At the VASP (r2SCAN) with the Fermi model level, Si (top layer: 20 nm, P 4.6×10²⁰ cm⁻³, substrate: In 1×10¹⁸ cm⁻³, anneal: 0.035 s at 1200 °C) shows a R_s of 169 Ω/sq and an active dopant concentration at the surface of 27.5 10¹⁹ cm⁻³.
At the VASP (r2SCAN) with the Fermi model level, the Si junction formed by a 0.001 s drive-in at 1210 °C from a 35 nm layer with 2.35×10²⁰ cm⁻³ P into a background doping of 7×10¹⁷ cm⁻³ B shows a R_s of 171 Ω/sq and an active dopant concentration at the surface of 21.8 10¹⁹ cm⁻³.
According to VASP (LDA), 32 nm of Si with 3.2×10²⁰ cm⁻³ P on 5×10¹⁸ cm⁻³ Ga, after 0.001 s at 1200 °C has a R_s of 167 Ω/sq and an active dopant concentration at the surface of 29.2 10¹⁹ cm⁻³.